Computed values

We ran r2SCAN on Ba2Pd3ZnGe4 [#115] and found that its mean Bader basin volume V_Bader of Ba is 24.6 Å^3, its mean Bader basin volume V_Bader of Pd is 21.6 Å^3, its mean Bader basin volume V_Bader of Zn is 16.4 Å^3 and its mean Bader basin volume V_Bader of Ge is 20.3 Å^3.
We ran r2SCAN on PdTi3S6 [R-3] and found that its mean Bader basin volume V_Bader of Pd is 15.7 Å^3, its mean Bader basin volume V_Bader of Ti is 8.9 Å^3 and its mean Bader basin volume V_Bader of S is 23.1 Å^3.
When Sr3IrZn3 [C2/m] is calculated with r2SCAN, the mean Bader basin volume V_Bader of Sr is 22.5 Å^3, the mean Bader basin volume V_Bader of Ir is 32.2 Å^3 and the mean Bader basin volume V_Bader of Zn is 29.8 Å^3.
We ran r2SCAN on Sr2AuIn6 [#164] and found that its mean Bader basin volume V_Bader of Sr is 21.0 Å^3, its mean Bader basin volume V_Bader of Au is 29.1 Å^3 and its mean Bader basin volume V_Bader of In is 28.6 Å^3.
When AgPbSbS3 [#14] is calculated with r2SCAN, the mean Bader basin volume V_Bader of Ag is 21.0 Å^3, the mean Bader basin volume V_Bader of Pb is 24.9 Å^3, the mean Bader basin volume V_Bader of Sb is 24.0 Å^3 and the mean Bader basin volume V_Bader of S is 26.1 Å^3.
We ran r²SCAN+U on LiTl2PuBr6 [#14] and found that its mean Bader basin volume V_Bader of Li is 4.1 Å^3, its mean Bader basin volume V_Bader of Tl is 32.8 Å^3, its mean Bader basin volume V_Bader of Pu is 21.2 Å^3 and its mean Bader basin volume V_Bader of Br is 39.0 Å^3.
When SrCaInGa [F-43m] is calculated with r2SCAN, the mean Bader basin volume V_Bader of Sr is 20.5 Å^3, the mean Bader basin volume V_Bader of Ca is 16.1 Å^3, the mean Bader basin volume V_Bader of In is 41.8 Å^3 and the mean Bader basin volume V_Bader of Ga is 37.2 Å^3.
We ran r²SCAN+rVV10 on Tl2AgNp2Se6 [P-1] and found that its mean Bader basin volume V_Bader of Tl is 30.9 Å^3, its mean Bader basin volume V_Bader of Ag is 19.9 Å^3, its mean Bader basin volume V_Bader of Np is 20.2 Å^3 and its mean Bader basin volume V_Bader of Se is 33.2 Å^3.
We ran r2SCAN on La2Pt3SnSi4 [#115] and found that its mean Bader basin volume V_Bader of La is 20.7 Å^3, its mean Bader basin volume V_Bader of Pt is 24.2 Å^3, its mean Bader basin volume V_Bader of Sn is 20.3 Å^3 and its mean Bader basin volume V_Bader of Si is 14.3 Å^3.
When Li2SnVBr6 [#146] is calculated with r²SCAN+U+rVV10, the mean Bader basin volume V_Bader of Li is 3.9 Å^3, the mean Bader basin volume V_Bader of Sn is 23.3 Å^3, the mean Bader basin volume V_Bader of V is 12.6 Å^3 and the mean Bader basin volume V_Bader of Br is 35.8 Å^3.
When LaAg2F6 [C2/m] is calculated with r2SCAN, the mean Bader basin volume V_Bader of Ag is 16.0 Å^3, the mean Bader basin volume V_Bader of La is 18.0 Å^3 and the mean Bader basin volume V_Bader of F is 13.5 Å^3.
We ran r²SCAN+rVV10 on Rb3ICl2 [P-3m1] and found that its mean Bader basin volume V_Bader of Rb is 29.5 Å^3, its mean Bader basin volume V_Bader of I is 60.4 Å^3 and its mean Bader basin volume V_Bader of Cl is 40.9 Å^3.
When PbCdCoO4 [#74] is calculated with r²SCAN+U, the mean Bader basin volume V_Bader of Pb is 13.9 Å^3, the mean Bader basin volume V_Bader of Cd is 17.6 Å^3, the mean Bader basin volume V_Bader of Co is 9.5 Å^3 and the mean Bader basin volume V_Bader of O is 13.4 Å^3.
We ran r2SCAN on Fe3Pt12Al [#123] and found that its mean Bader basin volume V_Bader of Fe is 9.5 Å^3, its mean Bader basin volume V_Bader of Pt is 16.8 Å^3 and its mean Bader basin volume V_Bader of Al is 5.1 Å^3.
We ran r2SCAN on Ag6ZnSn [#2] and found that its mean Bader basin volume V_Bader of Ag is 18.4 Å^3, its mean Bader basin volume V_Bader of Zn is 15.4 Å^3 and its mean Bader basin volume V_Bader of Sn is 21.1 Å^3.
When Ca2GaRuO6 [#14] is calculated with r2SCAN, the mean Bader basin volume V_Bader of Ca is 11.1 Å^3, the mean Bader basin volume V_Bader of Ga is 6.8 Å^3, the mean Bader basin volume V_Bader of Ru is 9.7 Å^3 and the mean Bader basin volume V_Bader of O is 12.1 Å^3.
We ran r2SCAN on Ca2Cu2Ag [#15] and found that its mean Bader basin volume V_Bader of Ca is 15.0 Å^3, its mean Bader basin volume V_Bader of Cu is 23.1 Å^3 and its mean Bader basin volume V_Bader of Ag is 29.7 Å^3.
When Li6Hf2O7 [C2/c] is calculated with r2SCAN, the mean Bader basin volume V_Bader of Li is 3.1 Å^3, the mean Bader basin volume V_Bader of Hf is 9.8 Å^3 and the mean Bader basin volume V_Bader of O is 16.3 Å^3.
When CsZnAlF6 [Imma] is calculated with r2SCAN, the mean Bader basin volume V_Bader of Cs is 35.5 Å^3, the mean Bader basin volume V_Bader of Zn is 8.5 Å^3, the mean Bader basin volume V_Bader of Al is 3.0 Å^3 and the mean Bader basin volume V_Bader of F is 13.8 Å^3.
When C12H14CuO7P2 [#15] is calculated with r²SCAN+rVV10, the mean Bader basin volume V_Bader of Cu is 9.1 Å^3, the mean Bader basin volume V_Bader of H is 5.1 Å^3, the mean Bader basin volume V_Bader of C is 12.0 Å^3, the mean Bader basin volume V_Bader of P is 3.4 Å^3 and the mean Bader basin volume V_Bader of O is 15.6 Å^3.
We ran r2SCAN on Zr3Pd2Al [P4/mmm] and found that its mean Bader basin volume V_Bader of Zr is 15.8 Å^3, its mean Bader basin volume V_Bader of Pd is 21.4 Å^3 and its mean Bader basin volume V_Bader of Al is 20.7 Å^3.
When Ag2PtIn [#123] is calculated with r2SCAN, the mean Bader basin volume V_Bader of Ag is 16.5 Å^3, the mean Bader basin volume V_Bader of Pt is 20.9 Å^3 and the mean Bader basin volume V_Bader of In is 15.8 Å^3.
We ran r²SCAN+rVV10 on Ba2GdInSe5 [#36] and found that its mean Bader basin volume V_Bader of Ba is 27.0 Å^3, its mean Bader basin volume V_Bader of Gd is 17.7 Å^3, its mean Bader basin volume V_Bader of In is 20.0 Å^3 and its mean Bader basin volume V_Bader of Se is 35.5 Å^3.
We ran r²SCAN+rVV10 on Tl2CeSb2Se6 [#12] and found that its mean Bader basin volume V_Bader of Tl is 31.5 Å^3, its mean Bader basin volume V_Bader of Ce is 19.9 Å^3, its mean Bader basin volume V_Bader of Sb is 22.1 Å^3 and its mean Bader basin volume V_Bader of Se is 34.1 Å^3.
When Y2Pd3ZnGe4 [#115] is calculated with r2SCAN, the mean Bader basin volume V_Bader of Y is 16.0 Å^3, the mean Bader basin volume V_Bader of Pd is 20.7 Å^3, the mean Bader basin volume V_Bader of Zn is 14.2 Å^3 and the mean Bader basin volume V_Bader of Ge is 18.5 Å^3.
We ran r²SCAN+U on RbLiNpO3 [#63] and found that its mean Bader basin volume V_Bader of Rb is 26.0 Å^3, its mean Bader basin volume V_Bader of Li is 2.9 Å^3, its mean Bader basin volume V_Bader of Np is 17.4 Å^3 and its mean Bader basin volume V_Bader of O is 17.3 Å^3.
We ran r2SCAN on CaAgAs [P21/m] and found that its mean Bader basin volume V_Bader of Ca is 13.9 Å^3, its mean Bader basin volume V_Bader of Ag is 21.5 Å^3 and its mean Bader basin volume V_Bader of As is 28.9 Å^3.
We ran r2SCAN on LiPuZrS4 [#74] and found that its mean Bader basin volume V_Bader of Li is 4.3 Å^3, its mean Bader basin volume V_Bader of Pu is 20.2 Å^3, its mean Bader basin volume V_Bader of Zr is 12.6 Å^3 and its mean Bader basin volume V_Bader of S is 32.8 Å^3.
When Sc2MnPtC [P4/mmm] is calculated with r2SCAN, the mean Bader basin volume V_Bader of Sc is 10.1 Å^3, the mean Bader basin volume V_Bader of Mn is 13.1 Å^3, the mean Bader basin volume V_Bader of Pt is 30.4 Å^3 and the mean Bader basin volume V_Bader of C is 13.4 Å^3.
When Mg2TiPd3 [P4/mmm] is calculated with r2SCAN, the mean Bader basin volume V_Bader of Mg is 5.7 Å^3, the mean Bader basin volume V_Bader of Ti is 9.8 Å^3 and the mean Bader basin volume V_Bader of Pd is 24.8 Å^3.
We ran r²SCAN+rVV10 on CsNaCuAs [#11] and found that its mean Bader basin volume V_Bader of Cs is 40.6 Å^3, its mean Bader basin volume V_Bader of Na is 11.2 Å^3, its mean Bader basin volume V_Bader of Cu is 21.7 Å^3 and its mean Bader basin volume V_Bader of As is 43.2 Å^3.
We ran r²SCAN+U on Rb4CuGe2O7 [P-1] and found that its mean Bader basin volume V_Bader of Rb is 26.7 Å^3, its mean Bader basin volume V_Bader of Cu is 14.8 Å^3, its mean Bader basin volume V_Bader of Ge is 8.3 Å^3 and its mean Bader basin volume V_Bader of O is 18.1 Å^3.